First-principles data

Calculations on PdP2O6 (space group Pmna, orthorhombic) (+1.5% uniaxial strain along [100]) with DFT-PBEsol yield an elastic strain energy of 1.034 meV per atom and a σ (uniaxial, tension positive) of 1.640 GPa.
Calculations on ilmenite-type MgGeO3 (space group R-3, rhombohedral) (+3% biaxial strain in the (10-10) plane, other dimensions held) with DFT-r2SCAN yield an elastic strain energy of 21.79 meV per atom and a mean in-plane stress σ∥ (positive = tensile) of 11.16 GPa.
Calculations on Mg2Zn2STe3 (space group Pmm2, orthorhombic) (+3% uniaxial strain along [100]) with PET-MAD-S 1.6 (machine-learned potential) yield an elastic strain energy of 4.075 meV per atom and a σ (uniaxial, tension positive) of 1.473 GPa.
With DFT-r2SCAN, we obtain for PbCdSn2Se4 (space group P2/m, monoclinic) (-0.8% biaxial strain in the (001) plane) an elastic strain energy of 0.828 meV per atom and a mean in-plane stress σ∥ (positive = tensile) of -0.622 GPa.